First-principles data

Pt on Si's site near the interface of HfO2/SiO2 on Si0.75Ge0.25(001) strained to Si, 3.1 Å into the Si0.75Ge0.25 from interface 1, the upper (001) face of Si0.75Ge0.25 against SiO2 by hybrid DFT (HSE06) (remark: one site in one model; shallow levels aren't counted) => equilibrium trap charge state with the Fermi level at E_v of Si0.75Ge0.25 0.00 e, equilibrium charge state with E_F at the conduction band edge of Si0.75Ge0.25 -2 e